Cd2BaC3N6 in C2/m
functional: TPSS
remark: doubtful: it includes the strain energy of another functional's geometry
excess enthalpy over a mechanical mixture of R-3m CdCN2 and R-3m BaCN2: 14.15 meV/atom

CdBa2C3N6 in C2/m
functional: TPSS
remark: doubtful: it includes the strain energy of another functional's geometry
excess enthalpy over a mechanical mixture of R-3m CdCN2 and R-3m BaCN2: 23.61 meV/atom